## Y3Ni2CuAl3 in P-62m
r2SCAN+rVV10 results
mean atomic volume: 18.2 Å³ per atom

## LaScZn$_2$ in P4/mmm
DFT (PBEsol) results
minimum optical phonon frequency ω$_{min}$ at the Γ point (imaginary modes negative): 90.94 cm⁻¹